{"formula": "CuAu3Ag2Sn2", "sg": "Pn-3m", "xc": "PET-OMat-S (machine-learned potential)", "remark": "doubtful: the cell and its end members may not have kept one structure", "Cu2AgSn–Au2AgSn mixing energy (Fm-3m endmembers as reference) [meV per atom]": 23.91}
{"formula": "Sn4Ag4AuCu7", "sg": "P-43m", "xc": "PBEsol", "remark": "doubtful: the cell and its end members may not have kept one structure", "Cu2AgSn–Au2AgSn mixing energy (Fm-3m endmembers as reference) [meV per atom]": 11.60}